Simulation summary

crystal; space group; system; method; remark; density of states N(E) averaged over approximately EF ± 0.2 eV [states/eV per atom]
Ag2Cu5; R-3m; (11-20) surface, 5.3 Å film; hybrid DFT (HSE06); -; 0.268
(001)-oriented Ni6Cu5Al surface; Immm; 16.0 Å film; hybrid DFT (HSE06); -; 0.413
Ta3WMo2; -; film with its surfaces parallel to the (100) planes, about 9 Å thick (on the ordered crystal's own axes), with Nb for the outermost Mo; hybrid DFT (HSE06); doubtful; 0.693
yttrium hexaboride; Pm-3m; -; DFT-PBEsol; -; 0.123